DFT results

Within r2SCAN+rVV10//rev-vdW-DF2, the reaction ScCp2Cl* → Sc(cyclo[CCHCHCHCH])CpCl* + H* on Al/Sc-terminated Al3Sc(111) precovered with 3.4 CH3CH(CH2)CH3 per nm² (2.03 nm² surface supercell) (remark: the same calculation in rev-vdW-DF2 missed its lab check on clean surfaces' barriers) is found to have a forward activation barrier from the adsorbed reactant of 1.65 eV and a transition-state energy referenced to the vapor-phase reactant of 1.06 eV. Within r²SCAN, NiSi2 (space group Fm-3m) (fluorite-type structure, in tension along [111], other stresses relaxed) (remark: past the first instability in r2SCAN) is found to have a ρv² of the slowest elastic wave at 27.5% elongation of 10.6 GPa. Within HSE06 ΔSCF on r2SCAN+rVV10 geometries, an I atom (in I3Ti; bonded to Ti) of reacted TiI4 (split into I3Ti (on Hf and O) and I (on Hf)) on bare monoclinic HfO2(-111) (coverage 0.76 per nm²) (remark: its lab check passed, but had no case like this; other products may be lower) is found to have an I 3d5/2 BE (vs. E_vac of the adsorbate-free surface, one-point calibration to experiment) of 624.20 eV. Within r2SCAN ΔSCF, an In atom (with a share of the trapped electrons; neighbours O at 2.11, 2.13, 2.13 and 2.23 Å; nearest metal In at 3.07 Å; 2.0 Å from the defect) at an O vacancy (charge 0; the missing O was bonded to 3 In; nearest metals In at 1.6 Å, In at 2.0 Å, In at 2.1 Å, Zn at 3.6 Å and Zn at 3.6 Å) in amorphous indium zinc oxide with an atomic In:Zn ratio of 2:1 (remark: not checked against measurements; a learned potential made the glass) is found to have an EB(In 3d) − ⟨EB(In 3d, defect-free film)⟩ of -0.03 eV. Within r²SCAN, S substituting for Cu at the coincidence interface of Al-terminated θ-CuAl₂(001) with Ta-terminated WC-type TaN(0001) (one solute per 1.08 nm² of interface, lattice-matched at 3:15 surface cells with a 15° twist, mismatch strain of 0.1% and -3.7% taken up by TaN) (remark: not checked against measurements; an idealized interface, with no sites tried inside the TaN; the solute relaxes over 1 Å off that site) is found to have a segregation energy from its most stable form, off the lattice sites beside an empty Cu site, in bulk CuAl2 (negative if bound) (most stable site) of -1.40 eV. Within rev-vdW-DF2 on r2SCAN+rVV10 geometries, the reaction Al-N + CH3OH → Al-OCH3 + H-N of one molecule with one Al-N bond in vitreous AlN (at one 1.9 Å bond picked for a low transition state, with the attacked Al bonded to 4 N, and the leaving N to 5 Al at angles of 85°, 96°, 104° and 133° to the bond) (remark: barely checked against measurements; a learned potential made the glass; other bonds change too; probably about 0.2 eV too low, to judge by coupled cluster on molecules; the search is unsure in glasses with a metal; includes the molecule's move from another atom, where it may react more easily; next to no barrier is left with zero-point energy; the attacked bond doesn't fully break) is found to have an E_act with respect to the molecule's most favorable state next to the bond of 0.00 eV. The etch step *NH2 + *NH → *N + NH3(g) (NH3 forming from NH2 and a neighbouring NH; once the site has reacted with 3 HCl) on bare cubic TaN(100), distorted (1.54 nm² cell) was studied in RPBE//r2SCAN+rVV10 (remark: not checked against measurements; its electronic state is in doubt; other bonds change too; the ideal slab's distortion is peculiar to this cell; the initial surface may have a lower form; the reference surface relaxed to a lower form), where its energy of reaction with the products at infinite separation equals 0.92 eV, its ΔE of reaction to fully separated products, at the best site located equals 0.32 eV and its reaction energy excluding product desorption equals -0.31 eV. the gas-phase protolysis Ni(CH2CHCH2)Cp + CH3CH2OH → Ni(CH3CH2O)Cp + CH3CHCH2 was studied in PW6B95-D3(BJ)//ωB97X-D3(BJ) (remark: the same calculation in ωB97M-V missed its lab check on activation energies; spin-contaminated), where its enthalpy of activation at 298 K (singlet pathway, from separated reactants) equals 69.8 kJ mol⁻¹. the reaction Al(CH3CH(CH2)CH3)2I* → Al(CH3CH(CH2)CH3)I* + CH3CH(CH2)CH3* on Al/Cu-terminated η2-CuAl(001) (axes b < c < a) was studied in harmonic transition-state theory on r2SCAN+rVV10//rev-vdW-DF2 (remark: the same calculation in rev-vdW-DF2 missed its lab check on barriers; no saddle was found on the path), where its log10 k_fwd (s⁻¹) at 200 °C equals 12.5, its log10 k_fwd (s⁻¹) at 300 °C equals 12.7, its log10 k_fwd (s⁻¹) at 400 °C equals 12.8, its log10 of the reverse rate constant in s⁻¹ at 300 °C, per site at unit coverages equals 12.0 and its log10 of the probability of reaction per surface impingement from the gas at 300 °C equals 0.0. A Ga atom (bonded to 4 O at 1.84 to 1.90 Å) (the lower in coupling of 2 such) in amorphous indium gallium oxide with an atomic In:Ga ratio of 1:5 (defect-free, melt-quenched sample 5) was studied in r²SCAN (remark: such values missed their lab check; a learned potential made the glass), where its ⁷¹Ga quadrupole coupling constant (C_Q) equals -17.1 MHz and its EFG asymmetry parameter η equals 0.48. The etch step (*As)(*Br)InBr2 → the surface without it + InBr3(g) (InBr3 leaving; once the site has reacted with 3 Br2) on bare InAs(110) (1.57 nm² cell) was studied in r2SCAN+rVV10 (remark: not checked against measurements; a lower path may exist; no saddle was found), where its activation energy barrier equals 1.43 eV. a SnSSe (S-Sn-Se from the bottom) on ZrS₂ bilayer with the top layer displaced halfway from the AbC AbC toward the AbC BcA stacking (stacking listed bottom to top, anions in uppercase, layers strained to a common in-plane lattice constant) was studied in optB86b-vdW (remark: not checked against measurements; sensitive to the choice of valence shells), where its total energy relative to the AbC AbC-stacked bilayer equals 24.48 meV per unit cell and its vertical distance between the nearest atomic planes of adjacent layers equals 3.065 Å.